gas-phase reaction MoI3 → MoI2 + I
functional: ωB97M(2)//PBE0-D3(BJ)
remark: not checked against measurements
reaction enthalpy at 298 K: 257.1 kJ/mol

SiGe (F-43m) with Sn on 6.25% of the Si sites (1.5×10²¹ cm⁻³), ordered alloy, periodic array of neutral dopants, at the undoped r2SCAN lattice, no spin-orbit coupling
functional: LAK on r2SCAN geometries
remark: not checked against measurements
calculated band gap of the undoped host: 1.112 eV
calculated gap between the doped cell's filled and empty bands (at the sampled k-points): 1.041 eV

rutile TiO2 with 1 Mg for Ti and 1 O vacancy in 8 formula units, lowest arrangement found, (110) film at -2% biaxial strain, space group Cm
functional: GGA-PBEsol
remark: not checked against measurements; for one orientation of the dopants
strain energy relative to the stress-free cell: 38.3 meV per formula unit
mean in-plane stress (positive if tensile): -9.9 GPa

surface reaction N2H4(ads) + I(ads) → NH2NH(ads) + HI(ads) on Mo(110)
functional: harmonic transition-state theory on rev-vdW-DF2
remark: this method missed its lab check on barriers
log10 of the forward rate constant in s⁻¹ (200 °C, per site at unit coverages): -6.2
log10 of the forward rate constant in s⁻¹ (300 °C, per site at unit coverages): -2.7
log10 of the forward rate constant in s⁻¹ (400 °C, per site at unit coverages): -0.3
log10 of the backward rate constant in s⁻¹ (300 °C, per site at unit coverages): 6.4

amorphous HfO2 surface bearing 6.7 OH groups per nm², reaction O-H* + Hf(NO3)4 → O-Hf(NO3)3* + HNO3, cell footprint 1.19 nm²
functional: ωB97M-V//r2SCAN+rVV10
remark: r2SCAN+rVV10 missed its lab check on barriers; a lower, reacted state exists; one patch of a glass that a learned potential made
activation barrier (from the adsorbed state): 0.91 eV

rock salt Ga0.75Sc0.25N with La on 4.17% of the cation sites, stress-free, one quasi-random Ga34Sc12La2N48 cell
functional: DFT-LDA
remark: the same calculation in r2SCAN+rVV10 missed its lab check
energy relative to the wurtzite phase: 445.7 meV per formula unit

gaseous OsO2F2, name: difluorodioxoosmium
functional: PBE0-D3(BJ)//ωB97X-D3(BJ)
remark: not checked against measurements
vertical ionization energy: 10.82 eV
adiabatic ionization energy: 10.38 eV
vertical electron affinity: 2.21 eV
adiabatic electron affinity: 2.95 eV
anion vertical detachment energy: 3.99 eV

loss of one F atom from adsorbed RuF4 to the Ru(0001) surface, leaving RuF3* and F*
functional: rev-vdW-DF2
Ru-F distance in the transition state (breaking bond): 2.14 Å
magnitude of the transition state's imaginary frequency (rigid slab): 75 cm-1
net Bader charge on the adsorbate in the transition state: -1.16 e
zero-point correction to the forward barrier: 0.00 eV

alpha-aluminium oxide [R-3c], Mn_Al defect, charge state +1, 3 unpaired electrons, free-carrier scattering neglected, defect concentration 1 × 10²⁰ cm⁻³, T = 300 K, RTA
functional: PBEsol (partly with r2SCAN force constants) + T-matrix and Boltzmann transport
remark: the same calculation in r2SCAN missed its lab check on dopants that give free carriers; the defect's scattering is probably a little low; leaves out scattering by the defect's spin or reorientation
phonon frequency (below which 50% of the heat is carried): 4.6 THz
phonon mean free path (below which 50% of the heat is carried): 50 nm

clean Si(001)-2×1, reaction H2O(g) → OH* + H* (dissociative adsorption; OH goes to the Si atom and H to the Ge atom) at neighbouring atoms of two dimers in one row (bare Si and bare Ge), 2.36 nm² cell
functional: r2SCAN+rVV10
remark: not checked against measurements; the path was followed in a higher electronic state
reaction energy (from the separated reactants to the product): -2.17 eV

SrTiO3 (perovskite), (111) film clamped to the lattice of LaNiO3, space group C2/m, pseudocubic axes a ≤ b ≤ c, single domain at 0 K and fixed strain
functional: GGA-PBEsol
remark: the same calculation in r2SCAN+rVV10 missed its lab check; a very soft mode makes the permittivity uncertain normal to the film; functionals disagree over twofold along one direction; omits the quantum motion that keeps real SrTiO3 non-polar
mean static permittivity: 373
static permittivity normal to the film: 600
static permittivity along a: 372
static permittivity along b: 373
static permittivity along c: 373

gaseous SiPhCl, name: chloro(phenyl)silicon
functional: ωB97M-V//ωB97X-D3(BJ)
remark: not checked against measurements
adiabatic electron affinity: 1.09 eV

fluorite calcium difluoride, H_i–H_i complex, charge 0, atom: Ca with 8 F at 2.34 to 2.38 Å and 1 H at 2.55 Å, 2.5 Å from the defect
functional: PBEsol ΔSCF on r2SCAN geometries
remark: such values missed their lab check, which had only other elements
core-level Ca 2p binding-energy shift (relative to the perfect crystal): 0.09 eV

BaNi2P4 [Immm], r2SCAN structure, axes a < b < c
functional: r2SCAN + Boltzmann transport with a constant relaxation time
remark: this method missed its lab check on Hall coefficients for a constant mean free path
ordinary weak-field Hall coefficient at 295 K (negative if electron-like) (field along a): 2.62 ×10⁻¹⁰ m³/C
ordinary weak-field Hall coefficient at 295 K (negative if electron-like) (field along b): 6.13 ×10⁻¹⁰ m³/C
ordinary weak-field Hall coefficient at 295 K (negative if electron-like) (field along c): 1.91 ×10⁻¹⁰ m³/C
ordinary weak-field Hall coefficient at 295 K (negative if electron-like) (averaged over directions): 3.55 ×10⁻¹⁰ m³/C

interstitial Cl in amorphous In-Ga-Zn oxide (In:Ga:Zn = 2:1:1), Fermi level at the conduction band minimum, against ½Cl2
functional: HSE
remark: a learned potential made the glass; not checked against measurements
standard deviation over sites of the formation energy (charge -1): 0.64 eV

gallium(III) nitride, Mg_Ga defect, charge state -1
functional: r²SCAN
distance from Mg to N (the 3 nearest N): 2.03 Å
stretching force constant between Mg and N (the 3 nearest N): 6.5 eV/Å²
distance from Mg to N (the 4th nearest N): 2.05 Å
stretching force constant between Mg and N (the 4th nearest N): 5.9 eV/Å²

amorphous TiO2 surface bearing 4.1 OH groups per nm², reaction O-H* + Ru(EtCp)2 → O-Ru(EtCp)* + EtCpH (Ru(EtCp)2 = bis(ethylcyclopentadienyl)ruthenium) at a full inhibitor layer of bis(dimethylamino)dimethylsilane (bound by SiMe2(NMe2)2 + H* → SiC4H12N* + C2H7N; 2.0 per nm²), less one molecule per cell,, supercell area 1.46 nm², p_gas = 10 Pa
functional: transition-state theory on HSE06-D3(BJ)//r2SCAN+rVV10
remark: not checked against measurements; one patch of a glass that a learned potential made; with estimated vibrations
Arrhenius activation energy of desorption of the gaseous product (250 °C): 1.29 eV
log10 of the rate constant of desorption of the gaseous product in s⁻¹ (250 °C): 5.8

Si dangling bond back-bonded to two Si and one O near the interface of the HfO2/SiO2/Si(001) stack, 0.6 Å into the Si from interface 1, the upper (001) face of Si against SiO2, total charge 0, reaction: Si-F + H2O → Si-OH + HF
functional: r2SCAN+rVV10
remark: one path at one site in one model; not checked against measurements
forward barrier: 1.20 eV
reverse barrier: 2.72 eV
reaction energy (final less initial state): -1.52 eV

amorphous Rh65N35, melt-quenched
functional: r2SCAN on PBEsol geometries
remark: some light atoms bonded to each other; partly a metal with trapped N2 molecules; not fully relaxed; a learned potential made the glass
rough share of the projected density of states at the Fermi level (on Rh): 94 %
rough share of the projected density of states at the Fermi level (on N): 6 %

gaseous MoOFCl, name: chlorofluorooxomolybdenum
functional: ωB97X-D3(BJ)
Hirshfeld charge on the Mo atom: 0.82 e
Hirshfeld charge on the O atom: -0.31 e
Hirshfeld charge on the F atom: -0.28 e
Hirshfeld charge on the Cl atom: -0.23 e
Hirshfeld spin population on the Mo atom: 1.87
Hirshfeld spin population on the O atom: -0.05

CH3NH2 adsorbed on the Ir(111) surface
functional: detailed balance with unit sticking on optB88-vdW//rev-vdW-DF2
remark: the same calculation in rev-vdW-DF2 missed its lab check on binding energies
log10 of the desorption rate constant in s⁻¹ (200 °C): 1.8
log10 of the desorption rate constant in s⁻¹ (300 °C): 4.4
log10 of the desorption rate constant in s⁻¹ (400 °C): 6.2

reaction Si3H8* → SiH3SiH2SiH2* + H* on Si-terminated ZrSi2(021) (axes c < a < b)
functional: r2SCAN+rVV10//rev-vdW-DF2
remark: the same calculation in rev-vdW-DF2 missed its lab check; a pose with a barely broken bond is lower
activation barrier from the adsorbed reactant: 0.17 eV

platinum [Fm-3m], cleavage along the (111) plane
functional: r²SCAN
remark: this method missed its lab check; a lower, probably false magnetic state was set aside; leaves out plastic flow and lattice trapping
Griffith mode-I fracture toughness (lowest over the crack front's directions): 0.74 MPa m^0.5
Griffith mode-I fracture toughness (highest over the crack front's directions): 0.75 MPa m^0.5

reaction CN* → C* + N* on Si-terminated C54-TiSi2(111)
functional: r2SCAN+rVV10//rev-vdW-DF2
remark: not checked against measurements; the surface itself rearranges
reaction energy (each species adsorbed separately): -1.33 eV